Computed values

Calculations on Pbcm CaNb2O4(010) on P42/mmc PtS(110) with r²SCAN+rVV10 yield an interfacial work of separation of 1.70 J/m2, a minimum atom–atom distance between film and substrate of 2.24 Å and an interfacial dipole shift of -2.64 eV. With r²SCAN+rVV10, we obtain for BeF2(10-10) (P3_121) deposited on Al2O3(01-12) (R-3c) an interfacial work of separation of 2.31 J/m2, a minimum atom–atom distance between film and substrate of 1.56 Å and an interfacial dipole shift of 1.12 eV. With DFT (r2SCAN), we obtain for orthorhombic Ta4Mo3Fe(010) surface [#47] a surface energy σ of 2.85 J/m2. With r²SCAN+rVV10, we obtain for LuPd(100) (Pm-3m) deposited on CaO(100) (Fm-3m) (remark: this method failed a lab check: work of separation) an interfacial work of separation of 1.64 J/m2. Calculations on the 2D heterostructure Sb2Te2Se/CdI2 with r²SCAN+rVV10 yield an interfacial binding energy (Eb) of 11.5 meV/Å², an interlayer distance of 3.78 Å and a dipole-induced potential step at the interface of 0.0505 eV. With r²SCAN+rVV10, we obtain for P63/mmc Mg(0001) on Pnma PtGe(001), fit 2 an interfacial work of separation of 1.85 J/m2, a minimum atom–atom distance between film and substrate of 2.56 Å and a V_CPD of -0.926 eV. With a dielectric-dependent hybrid + spin-orbit coupling, we obtain for the β-AlGaO3/β-(InxGa1−x)2O3 (x = 0.125) heterojunction on β-Ga2O3(001) (remark: this method failed a lab check: barrier for holes) a hole barrier from β-AlGaO3 into β-In0.25Ga1.75O3 of -0.116 eV. With r²SCAN+rVV10, we obtain for NiSb(10-11) (P6_3/mmc) deposited on TiN(100) (Fm-3m) an interfacial work of separation of 1.94 J/m2, a minimum atom–atom distance between film and substrate of 1.86 Å and a V_CPD of 1.63 eV. Calculations on MgTiO3(01-12) (R-3) deposited on SnSb2Te4(0001) (R-3m), coincidence cell 2 with r²SCAN+rVV10 yield an interfacial work of separation of 0.372 J/m2, a minimum atom–atom distance between film and substrate of 3.06 Å and an interfacial dipole shift of 0.0936 eV. Calculations on a TmTl(100) (Pm-3m) contact to Ba4As2O(001) (I4/mmm) with r²SCAN+rVV10 with HSE06 band edges (remark: this method failed a lab check: a barrier's change between two metals on one substrate; 4f levels left out) yield an electron injection barrier of -0.350 eV and a hole injection barrier of 1.48 eV. With r²SCAN+rVV10, we obtain for Nb2GaC(0001) (P6_3/mmc) deposited on HfO2(010) (Pbca) (remark: this method failed a lab check: work of separation) an interfacial work of separation of 3.07 J/m2. Calculations on hexagonal LuNiAl [#189] with DFT (r2SCAN) yield a formation enthalpy of -0.63 eV/atom.